According to DFT (r2SCAN), BaAuO₂ (C2/m) has a crystallographic density D_x of 8.424 g/cm^3, an average nearest-neighbour interatomic distance of 2.193 Å, an a of 7.335 Å, a b of 10.18 Å, a c of 3.868 Å and a cell angle beta (conventional cell) of 90.20 deg.
According to r2SCAN+D3(BJ), WMo₃SSe₇ (P3m1) (at a pressure of 6 GPa) (remark: without LO-TO splitting) has a highest Γ-point phonon frequency of 454 1/cm.
At the PET-OMat-S (machine-learned potential) level, Ta₄NiIr₇ (C2/m) (-1% (001) biaxial strain) (remark: without LO-TO splitting) shows a highest Γ-point phonon frequency of 207 1/cm.
According to PET-OMAD-S (machine-learned potential), ScAgSe₂ (P3̄m1) has an enthalpy of formation of -1.10 eV/atom.
At the DFT (LDA) level, Cd₄Mg₂Se₅Te (Cm) shows a calculated energy gap of 0.72 eV.
According to DFT (r2SCAN), Cs3RbNa2As2 (P3m1) (remark: doubtful) has a harmonic average of the effective mass of holes over crystal directions of 2.536 m_0.
According to hybrid DFT (HSE06), Lu₃AlC (Pm3̄m) (in the unit cell of Sc₃AlC) has a density of electronic states g(E) within roughly 0.2 eV on either side of the Fermi level of 0.099 states/eV per atom.
According to PBEsol+D3, K₂SCl₄IBr (I4) (remark: doubtful) has a volume per atom of 27.1 Å^3/atom.
At the DFT-PBEsol level, CdAl2O4 (P-42m) (remark: doubtful) shows a harmonic average of the effective mass of holes over crystal directions of 4.527 m_0.
According to DFT (r2SCAN), SrPbHf₂O₆ (Imm2) (+2% strain along [001], no Poisson relaxation) has an average nearest-neighbour interatomic distance of 2.173 Å, a d_min(Pb–first shell) of 2.570 Å and a first-shell Pb bond distance (max.) of 2.837 Å.
According to MACE-MPA-0 (machine-learned potential), MgRh₂NiC (P4/mmm) has a volume per atom of 12.4 Å^3/atom.
At the hybrid DFT (HSE06) level, TaPd₂ (Immm) (remark: without LO-TO splitting) shows a highest Γ-point phonon frequency of 209 1/cm.